When a sheet of Bi4SSe5 is calculated with GGA-PBEsol, the a-axis length is 4.090 Å, the unit cell dimension b is 7.084 Å and the vertical distance between the top and bottom atoms is 7.026 Å.

When a neutral Ge antisite on the Zn site (GeZn) in MgZnGeO4 (I212121) (calculated in a cell of 28 atoms) is calculated with GGA-PBE, the average outward displacement of the defect's nearest neighbors is 0.148 Å and the displacement d_max of the most displaced host atom is 0.337 Å.